hexagonal Ti2CoGa3(10-10) (P6_3/mmc), 4.3 Å thick | DFT-PBEsol | electron work function: 3.91 eV
orthorhombic Ti2Ru(010) (Cmcm), 13.2 Å thick | r2SCAN+D3(BJ)-ATM | surface energy per unit area: 2.81 J/m2
tetragonal Ir5Sn7 (I4mm), aluminum-on-tin substitution (site 2 of 3), 1/21 substitution | DFT-r2SCAN | energy of substitution: -0.65 eV
triclinic Ca3Au8Si3 (P-1), neutral silicon antisite on the gold site (site 4 of 4), periodic cell with 28 atoms | DFT-r2SCAN | density of electronic states g(E) within roughly 0.4 eV on either side of the Fermi level: 0.332 states/eV per atom
tetragonal La2Ru4AlIn3B2 (I4mm) | DFT-r2SCAN | ρ_calc: 8.140 g/cc | average nearest-neighbor distance: 2.446 Å | lattice parameter a: 6.061 Å | c: 11.94 Å | mean Al–neighbor distance (6 nearest neighbors): 2.664 Å | mean In–neighbor distance (6 nearest neighbors): 2.799 Å
monoclinic Sr2Bi2O2S3 (C2/m) | DFT-r2SCAN | hole conductivity effective mass (directional harmonic mean): 0.552 m0
orthorhombic iridium diboride(001) (Pmmn), 8.0 Å thick | DFT-r2SCAN | surface energy per unit area: 2.47 J/m2
hexagonal Ni6Ge2Si(10-10) (P-62m), 5.6 Å thick | DFT-PBEsol | calculated E_gap: 0.00 eV
rhombohedral RhCo3Sb12 (R-3), neutral antimony antisite on the cobalt site, 32-site supercell, all Δμ = 0 relative to the elemental phases | DFT-PBEsol (remark: doubtful) | formation energy E_f: 4.09 eV
tetragonal silicon disulfide (P4_2/nmc) | MACE-MPA-0+D3(BJ) (machine-learned potential) | C44: 11.77 GPa | Poisson's ratio (Voigt–Reuss–Hill average): 0.266
chromium aluminum carbide MAX phase (P6_3/mmc), iridium-on-aluminum substitution, 1/8 substitution | DFT-PBEsol | density of electronic states g(E) within roughly 0.4 eV on either side of the Fermi level: 0.859 states/eV per atom | spin polarisation in the vicinity of the Fermi level: -0.86 % | net spin magnetic moment per cell: 1.385 μB | max. atomic spin moment m_s: 0.438 μB
cubic PtAg3 (Pm-3m), iron-on-platinum substitution, 1/8 substitution | DFT-PBEsol | energy of substitution: 1.35 eV
monoclinic Hg4Zn5CdS6Te4 (Cm) | DFT-r2SCAN | formation energy referenced to the R3m phases of Hg2Cd3S3Te2 and Hg2Zn3S3Te2: -2.247 meV atom⁻¹
Ni2Zr3Ge4 (C2/m), neutral Zr vacancy (8-fold site), 27-atom cell, from the pure elements | mBEEF (remark: doubtful: it includes the strain energy of another functional's geometry) | formation energy E_f: 2.73 eV
FeCoPt2 (Pmmm) | EAM (force field) | incompressibility: 224 GPa
BaMgAsH (P4/nmm) | DFT (LDA) | C13: 31.47 GPa | C33: 39.94 GPa | C44: 33.97 GPa | Poisson's ratio (Voigt–Reuss–Hill average): 0.232 | v_L (polycrystal): 4.114 km/s | transverse elastic wave velocity in the polycrystal: 2.429 km/s
triclinic NiCO5 (P1) | rVV10 | incompressibility: 38 GPa
orthorhombic Ba2Au2Sn(010) (Immm), 12.8 Å thick | r2SCAN+SOC | density of electronic states g(E) within roughly 0.2 eV on either side of the Fermi level: 0.376 states/eV per atom
Ge2SSe3 (Cm), I substituting for Se (site 1 of 3), 1 in 18 | r2SCAN+D3(BJ) | lattice parameter a: 11.16 Å | unit cell dimension b: 6.081 Å | c: 6.158 Å | average bond length at the dopant site (2 nearest neighbors): 2.750 Å | relative change in volume per atom: 1.134 %
monoclinic Hg3ZnSe2Te2 (Pm), neutral mercury vacancy (site 1 of 3), 32-site supercell, all Δμ = 0 relative to the elemental phases | vdW-DF3-opt2 | formation energy E_f: 0.73 eV
hexagonal Mg2FeGa3(10-10) (P6_3/mmc), 9.0 Å thick | HSE03 (remark: doubtful: it includes the strain energy of another functional's geometry) | surface energy per unit area: 0.65 J/m2
orthorhombic LiSrHTa2O7 (Ama2), ruthenium-on-tantalum substitution (6-fold site), x_Ru = 12.5% | DFT-HSE06 | calculated maximum gap around the Fermi energy: 2.233 eV | calculated energy of the lowest unoccupied state relative to the highest occupied state: 2.233 eV | net spin magnetic moment per cell: 3 μB
hexagonal Y2Ir3Ga (P6_3/mmc) | DFT-PBEsol | C33: 292.1 GPa | C44: 48.70 GPa | Poisson's ratio (Voigt–Reuss–Hill average): 0.320 | v_L (polycrystal): 4.620 km/s | transverse elastic wave velocity in the polycrystal: 2.380 km/s | Debye temperature Θ_D from the average sound velocity: 305.7 K
rhombohedral Te2As2S (R-3m), 2D slab, layer count 1 | DFT (LDA) | ionisation energy: 5.01 eV